Computed values

According to DFT (PBEsol), Ba4Si3Ge9 in Cm has an average distance between Si and its 5 nearest neighbours of 2.652 Å.